First-principles data

Crystal & Space group & Case & Method & ΔE_LDA vs. competing-phase mixture [meV per atom] \\
\hline
2H-LaBr2 & - & compare: mixture & LDA against the same mixture & 82 \\
PbLuO2F & Pnma & compare: mixture & LDA against the same mixture & 39 \\
MgZr2Ni2 & P4/mbm & compare: mixture & LDA against the same mixture & -14 \\
RbScSiO4 & I-4 & compare: mixture & LDA against the same mixture & 75 \\